Calculated properties

When SrTa2O6 (strontium metatantalate) (P4/mmm) is calculated with MACE-MPA-0 (machine-learned potential), the bulk elastic modulus is 192 GPa.
When SrPbZnSb2 (Cmc21) is calculated with optPBE-vdW, the ΔHf is -0.44 eV per atom.
We ran r2SCAN on Ni5SnAs2 (Immm) and found that its atomic volume is 13.4 Å³/atom.
When CaAgBi (P63mc) is calculated with WC, the calculated band-gap energy is 0.00 eV.